DFT results

Zr2S (Pnnm) by r2SCAN+rVV10 -> shear modulus G 72 GPa, tensile modulus 185 GPa
Pr4Ga2O9 (#14) by r²SCAN -> shear modulus G 53 GPa, tensile modulus 138 GPa
RaCd2As2 (#62) by r2SCAN+rVV10 -> shear modulus G 24 GPa, tensile modulus 63 GPa
PbSbF7 (#14) by r²SCAN -> shear modulus G 9 GPa, tensile modulus 23 GPa